Compound  System  Theory  Remark  Result
an O vacancy in amorphous In-Ga oxide (In:Ga = 1:1)  180-atom sample no. 6, Fermi level at the conduction band minimum, against ½O2  HISS  a learned potential made the glass; not checked against measurements  formation energy at the most stable site (charge +2) 2.53 eV; formation energy at the most stable site (charge 0) 3.10 eV
interstitial H in amorphous In-Zn oxide (In:Zn = 1:5)  mean over samples, Fermi level at the conduction band minimum, against ½H2  DFT (r2SCAN)  a learned potential made the glass; not checked against measurements  formation energy at the most stable site (charge +1) -1.29 eV; formation energy at the most stable site (charge -1, counting only the hydride at -1) 0.89 eV
interstitial H in amorphous In-Zn oxide (In:Zn = 2:1)  168-atom sample no. 1, Fermi level at the conduction band minimum, against ½H2  HISS  a learned potential made the glass; not checked against measurements; includes a lasting rearrangement of the glass  formation energy at the most stable site (charge -1, as a hydroxyl beside two trapped electrons) -0.55 eV
hydrogen interstitial defect in amorphous In-Ga-Zn oxide of metal composition In:Ga:Zn = 2:1:1  171-atom sample no. 1, Fermi level at the conduction band minimum, against ½H2  DFT (r2SCAN)  a learned potential made the glass; not checked against measurements; includes a lasting rearrangement of the glass  formation energy at the most stable site (charge -1, as a hydroxyl beside two trapped electrons) 0.28 eV
an O vacancy in amorphous In-Zn oxide (In:Zn = 1:2)  156-atom sample no. 7, Fermi level at the conduction band minimum, against ½O2  DD-PBE0  a learned potential made the glass; not checked against measurements; corrected for the glass's own relaxation  formation energy at the most stable site (charge +2) 1.99 eV; formation energy at the most stable site (charge 0) 2.71 eV
an O vacancy in amorphous In-Ga oxide (In:Ga = 2:1)  180-atom sample no. 1, Fermi level at the conduction band minimum, against ½O2  hybrid DFT (HSE06)  a learned potential made the glass; not checked against measurements  formation energy at the most stable site (charge +2) 1.58 eV; formation energy at the most stable site (charge 0) 2.47 eV
oxygen vacancy in amorphous In–Ga–Zn–O (In:Ga:Zn = 2:1:3)  162-atom sample no. 5, Fermi level at the conduction band minimum, against ½O2  HSE06 (relaxed in HSE06)  a learned potential made the glass; not checked against measurements  formation energy at the most stable site (charge +2) 1.79 eV; formation energy at the most stable site (charge 0) 2.34 eV
oxygen vacancy in amorphous In–Ga–Zn–O (In:Ga:Zn = 4:1:1)  174-atom sample no. 4, Fermi level at the conduction band minimum, against ½O2  DFT (r2SCAN)  a learned potential made the glass; not checked against measurements; corrected for the glass's own relaxation  formation energy at the most stable site (charge +2) 1.10 eV
oxygen vacancy in amorphous In–Zn–O (In:Zn = 1:1)  162-atom sample no. 5, Fermi level at the conduction band minimum, against ½O2  HISS  a learned potential made the glass; not checked against measurements  formation energy at the most stable site (charge 0) 2.87 eV
H_i defect in amorphous Ga-Zn oxide, cation ratio Ga:Zn = 1:1  162-atom sample no. 2, Fermi level at the conduction band minimum, against ½H2  hybrid DFT (HSE06)  a learned potential made the glass; not checked against measurements  formation energy at the most stable site (charge -1, counting only the hydride at -1) -0.22 eV
H_i in a-InGaZnO4 (quench rate 3 K/ps)  168-atom sample no. 5, Fermi level at the conduction band minimum, against ½H2  DD-PBE0  a learned potential made the glass; not checked against measurements  formation energy at the most stable site (charge +1) -0.43 eV; formation energy at the most stable site (charge -1, counting only the hydride at -1) 0.26 eV
oxygen vacancy in amorphous In–Ga–Zn–O (In:Ga:Zn = 1:2:1)  171-atom sample no. 3, Fermi level at the conduction band minimum, against ½O2  HSE06 (relaxed in HSE06)  a learned potential made the glass; not checked against measurements  formation energy at the most stable site (charge 0) 2.58 eV
interstitial H in amorphous Ga-Zn oxide (Ga:Zn = 2:1)  168-atom sample no. 7, Fermi level at the conduction band minimum, against ½H2  HISS  a learned potential made the glass; not checked against measurements  formation energy at the most stable site (charge +1) -0.03 eV; formation energy at the most stable site (charge -1, counting only the hydride at -1) -0.29 eV
hydrogen interstitial defect in amorphous In-Ga-Zn oxide of metal composition In:Ga:Zn = 10:1:1  177-atom sample no. 1, Fermi level at the conduction band minimum, against ½H2  DFT (r2SCAN)  a learned potential made the glass; not checked against measurements; the trap may ionise in a larger cell; includes a lasting rearrangement of the glass  formation energy at the most stable site (charge -1, as a hydroxyl beside two trapped electrons) 0.48 eV
interstitial H in amorphous Ga-Zn oxide (Ga:Zn = 1:5)  150-atom sample no. 1, Fermi level at the conduction band minimum, against ½H2  HISS  a learned potential made the glass; not checked against measurements  formation energy at the most stable site (charge +1) -0.57 eV; formation energy at the most stable site (charge -1, counting only the hydride at -1) -0.41 eV
interstitial H in amorphous In-Ga-Zn oxide (In:Ga:Zn = 1:1:4)  156-atom sample no. 2, Fermi level at the conduction band minimum, against ½H2  HSE06 (relaxed in HSE06)  a learned potential made the glass; not checked against measurements; includes a lasting rearrangement of the glass  formation energy at the most stable site (charge -1, as a hydroxyl beside two trapped electrons) 0.29 eV
interstitial H in amorphous In-Ga-Zn oxide (In:Ga:Zn = 1:1:2)  162-atom sample no. 1, Fermi level at the conduction band minimum, against ½H2  DFT (r2SCAN)  a learned potential made the glass; not checked against measurements; includes a lasting rearrangement of the glass  formation energy at the most stable site (charge -1, as a hydroxyl beside two trapped electrons) 0.11 eV
H_i defect in amorphous Ga-Zn oxide, cation ratio Ga:Zn = 5:1  174-atom sample no. 3, Fermi level at the conduction band minimum, against ½H2  hybrid DFT (HSE06)  a learned potential made the glass; not checked against measurements  formation energy at the most stable site (charge +1) -0.38 eV; formation energy at the most stable site (charge -1, counting only the hydride at -1) 0.10 eV
oxygen vacancy in amorphous In–Ga–Zn–O (In:Ga:Zn = 1:3:2)  168-atom sample no. 8, Fermi level at the conduction band minimum, against ½O2  hybrid DFT (HSE06)  a learned potential made the glass; not checked against measurements  formation energy at the most stable site (charge +2) 2.72 eV; formation energy at the most stable site (charge 0) 2.86 eV
H_i defect in amorphous In-Ga oxide, cation ratio In:Ga = 1:2  180-atom sample no. 3, Fermi level at the conduction band minimum, against ½H2  DD-PBE0  a learned potential made the glass; not checked against measurements  formation energy at the most stable site (charge +1) -0.32 eV; formation energy at the most stable site (charge -1, counting only the hydride at -1) 0.26 eV; formation energy at the most stable site (charge -1, as a hydroxyl beside two trapped electrons) -0.03 eV
hydrogen interstitial defect in amorphous In-Ga-Zn oxide of metal composition In:Ga:Zn = 2:3:1  174-atom sample no. 4, Fermi level at the conduction band minimum, against ½H2  DD-PBE0  a learned potential made the glass; not checked against measurements  formation energy at the most stable site (charge +1) -0.69 eV; formation energy at the most stable site (charge -1, counting only the hydride at -1) 0.28 eV
hydrogen interstitial defect in amorphous In-Ga-Zn oxide of metal composition In:Ga:Zn = 1:3:6  154-atom sample no. 6, Fermi level at the conduction band minimum, against ½H2  HSE06 (relaxed in HSE06)  a learned potential made the glass; not checked against measurements  formation energy at the most stable site (charge +1) -0.63 eV; formation energy at the most stable site (charge -1, counting only the hydride at -1) 0.52 eV; formation energy at the most stable site (charge -1, as a hydroxyl beside two trapped electrons) -0.13 eV
interstitial H in amorphous In-Zn oxide (In:Zn = 1:3)  153-atom sample no. 5, Fermi level at the conduction band minimum, against ½H2  DD-PBE0  a learned potential made the glass; not checked against measurements  formation energy at the most stable site (charge +1) -0.98 eV; formation energy at the most stable site (charge -1, counting only the hydride at -1) 0.85 eV; formation energy at the most stable site (charge -1, as a hydroxyl beside two trapped electrons) 0.02 eV
oxygen vacancy in amorphous In–Ga–Zn–O (In:Ga:Zn = 3:1:1)  168-atom sample no. 8, Fermi level at the conduction band minimum, against ½O2  DFT (r2SCAN)  a learned potential made the glass; not checked against measurements  formation energy at the most stable site (charge +2) 1.15 eV; formation energy at the most stable site (charge 0) 2.74 eV